First-principles data

the reaction HCOOH* → HCOO* + H* on Ru(10-15) precovered with 8.9 O per nm² (1.35 nm² cell) was studied in harmonic transition-state theory on optB88-vdW//rev-vdW-DF2 (remark: the same calculation in rev-vdW-DF2 missed its lab check on clean surfaces' barriers; the layer rearranges into a higher form than its reference, and a lower one may exist; the search may have missed a lower arrangement of the layer; any barrier to entering the layer is left out), where its log₁₀ of the reaction probability per gas-surface collision at 300 °C, without blocking by the layer equals -1.6.
Within harmonic transition-state theory on RPBE//rev-vdW-DF2, Co(CO)3(NO)* → Co(CO)3* + NO* on H-precovered, Si-terminated CoSi2(111) (8.1 H/nm²) (1.12 nm² surface supercell) (remark: counts from the reactant's rearranged layer; the top may be too high, as its layer is in a higher form than the reactant's; any barrier to entering the layer is left out; DFT didn't follow the whole path; may be too fast, as any rise to the separated fragments isn't counted) is found to have a log₁₀ of the reaction probability per gas-surface collision at 300 °C, without blocking by the layer of -18.1.
the dissociation CH3CH2I* → CH2CH2I* + H* on the Mo(110) surface precovered with 1.1 toluene molecules per nm² (1.75 nm² surface supercell) was studied in harmonic transition-state theory on RPBE//rev-vdW-DF2 (remark: the path may rise further; any barrier to entering the layer is left out; only an estimate, as no saddle converged; further bonds break past the saddle), where its log₁₀ of the reaction probability per gas-surface collision at 300 °C, without blocking by the layer equals -3.5.
the reaction Rh(EtCp)(cod)* → Rh(cyclo[CH2CH2CHCHCH2CHCHCH])(EtCp)* + H* on Rh(211) precovered with 11.2 H per nm² (1.78 nm² cell, cod: 1,5-cyclooctadiene) was studied in harmonic transition-state theory on rev-vdW-DF2 (remark: this method missed its lab check on clean surfaces' barriers; the barrier may be too high, as the path starts above the reactants' lowest state; may be too fast, as any rise to the separated fragments isn't counted), where its log₁₀ of the reaction probability per gas-surface collision at 300 °C, without blocking by the layer equals 0.0.
Within harmonic transition-state theory on r²SCAN+rVV10//rev-vdW-DF2, the reaction chd* → cyclo[CH2CHCHCHCHCH]* + H* on Ir(111) precovered with 1.9 (Cp) per nm² (1.61 nm² cell, chd: 1,3-cyclohexadiene) (remark: the same calculation in rev-vdW-DF2 missed its lab check on clean surfaces' barriers; the layer has a lower arrangement that the search missed; any barrier to entering the layer is left out; may be too fast, as any rise to the separated fragments isn't counted) is found to have a log₁₀ of the reaction probability per gas-surface collision at 300 °C, without blocking by the layer of 0.0.